PBEsol+D3(BJ) gives monoclinic germanium diarsenide (space group C2/m) a calculated Eg of 0.00 eV. In experiments on GeAs2 (orthorhombic GeAs2 type, Pbam), the band gap is 1.06 eV. TM predicts that orthorhombic CoHfGe(100) surface (space group Pnma) (16.0 Å thin film) has a work function φ of 4.73 eV.